DFT results

We ran DFT-PBEsol on Ca2Ir4LiSi3 (P-4m2) (remark: without LO-TO splitting) and found that its highest-frequency Γ mode without LO–TO splitting is 465 1/cm. We ran DFT-PBEsol on Ba2Ni2Pd2Sb3 (I-4m2) (remark: without LO-TO splitting) and found that its highest-frequency Γ mode without LO–TO splitting is 216 1/cm. When MoCu3Al6 (P3m1) is calculated with SevenNet-0 (machine-learned potential) (remark: without LO-TO splitting), the highest-frequency Γ mode without LO–TO splitting is 349 1/cm. When HfZrGeSe6 (P3m1) is calculated with PET-OMat-S (machine-learned potential) (remark: without LO-TO splitting), the highest-frequency Γ mode without LO–TO splitting is 188 1/cm. When LuPt7 (Fm-3m) is calculated with PET-OMAD-S (machine-learned potential) (remark: without LO-TO splitting), the highest-frequency Γ mode without LO–TO splitting is 176 1/cm. When Hg2BeSTe2 (I-4m2) is calculated with DFT-PBEsol (remark: without LO-TO splitting), the highest-frequency Γ mode without LO–TO splitting is 447 1/cm. When MnPt3Ni4 (P4/mmm) is calculated with PET-OMat-S (machine-learned potential) (remark: not the ground state; without LO-TO splitting), the highest-frequency Γ mode without LO–TO splitting is 254 1/cm. We ran rVV10 on ZrSHCl (R3m) (remark: without LO-TO splitting) and found that its highest-frequency Γ mode without LO–TO splitting is 1296 1/cm. We ran PET-MAD-S 1.6 (machine-learned potential) on TiAuF6 (Fm-3m) (remark: without LO-TO splitting) and found that its highest-frequency Γ mode without LO–TO splitting is 626 1/cm. We ran MACE-MPA-0 (machine-learned potential) on Ca4Zr3O10 (I4/mmm) (remark: without LO-TO splitting) and found that its highest-frequency Γ mode without LO–TO splitting is 793 1/cm. When HfP2O6F2 (P-3m1) is calculated with SevenNet-l3i5+D3(BJ) (machine-learned potential) (remark: without LO-TO splitting), the highest-frequency Γ mode without LO–TO splitting is 1123 1/cm. We ran SG4 on In5Ga2Sb7 (R3m) (remark: without LO-TO splitting) and found that its highest-frequency Γ mode without LO–TO splitting is 203 1/cm.